DFT results

1. ScYBN3 [Imm2, orthorhombic]: r2SCAN meta-GGA (remark: doubtful: it includes the strain energy of another functional's geometry) formation energy -0.97 eV per atom
2. HfSn3O8 [R-3, rhombohedral]: MACE-MPA-0 (machine-learned potential) formation energy -2.19 eV per atom
3. Al6WTa [C2/m, monoclinic]: DFT (PBE) (remark: doubtful: it includes the strain energy of another functional's geometry) formation energy -0.20 eV per atom
4. TiSiO4 [Pmma, orthorhombic]: TPSS (remark: doubtful: it includes the strain energy of another functional's geometry) formation energy -2.91 eV per atom
5. ordered HgS0.2Se0.8 [R3m, rhombohedral]: DFT-LDA formation energy -0.21 eV per atom
6. Sb2AlAs3 [P3m1, trigonal]: r2SCAN meta-GGA (remark: doubtful: it relaxed to a cell whose proportions differ from the given one's by over 8%) formation energy -0.06 eV per atom
7. SiGe [Imm2]: SevenNet-0 (machine-learned potential) formation energy -0.01 eV per atom
8. AlGaGd2O6 [R3, rhombohedral]: DFT (PBEsol) formation energy -2.95 eV per atom